Calculated properties

crystal & space group & method & result \\
\hline
NaAuC2N2 & R-3 & MACE-MPA-0 (machine-learned potential) & shear modulus (Hill average) 8.81 GPa; Young's modulus (Hill average) 23.77 GPa; elastic constant C11 31.74 GPa; elastic constant C12 13.52 GPa; elastic constant C13 25.08 GPa; elastic constant C33 76.18 GPa \\
HfGe3Si2N8 & Pm & MACE-MPA-0 (machine-learned potential) & shear modulus (Hill average) 62.82 GPa; Young's modulus (Hill average) 168.2 GPa; Poisson's ratio (Hill average) 0.339; longitudinal speed of sound in a polycrystal 6.965 km/s; transverse speed of sound in a polycrystal 3.437 km/s; elastic Debye temperature 493.8 K \\
Janus SnSSe & P3m1 & vdW-DF-cx & shear modulus (Hill average) 21.56 GPa; Young's modulus (Hill average) 53.70 GPa; elastic constant C11 108.1 GPa; elastic constant C12 28.45 GPa; elastic constant C13 17.17 GPa \\
ordered In0.5Al0.5P0.5Sb0.5 & Pmm2 & GGA-PBEsol & shear modulus (Hill average) 29.38 GPa; Young's modulus (Hill average) 75.71 GPa; Poisson's ratio (Hill average) 0.288; Vickers hardness (empirical estimate) 4.436 GPa; longitudinal speed of sound in a polycrystal 4.670 km/s \\
HfTaMo2 & P4/mmm & PET-OMAD-S (machine-learned potential) & shear modulus (Hill average) 38.19 GPa; Young's modulus (Hill average) 106.6 GPa; elastic constant C11 246.2 GPa; elastic constant C12 141.1 GPa; elastic constant C13 134.6 GPa; elastic constant C33 231.3 GPa \\
CsCd4P3 & R-3m & LDA & shear modulus (Hill average) 26.47 GPa; Young's modulus (Hill average) 68.73 GPa; elastic constant C11 99.36 GPa; elastic constant C12 49.00 GPa; elastic constant C13 33.85 GPa; elastic constant C33 84.60 GPa \\
Ti2CoNiSi2 & P21/m & GGA-PBE & shear modulus (Hill average) 101.6 GPa; Young's modulus (Hill average) 255.9 GPa \\
NbZr2O6 & Immm & SevenNet-0 (machine-learned potential) & shear modulus (Hill average) 80.77 GPa; Young's modulus (Hill average) 214.7 GPa \\